Computed values

Cd2Mg6S5Te3 (space group P3m1), -1% biaxial strain parallel to (0001) by PBEsol → theoretical lowest direct bandgap 0.434 eV
NaBaAgSnS4 (space group I-4) by DSH → theoretical lowest direct bandgap 3.175 eV
PbZrS3 (space group Pm-3m) by PBEsol → theoretical lowest direct bandgap 0.871 eV
gamma-tungstia, +1.5% biaxial strain parallel to (010) by DD-RSH-CAM+SOC → theoretical lowest direct bandgap 3.213 eV; vs observed: unstrained WO3 (P21/c): smallest direct gap = 3.5 eV (direct optical gap, photoelectrochemical)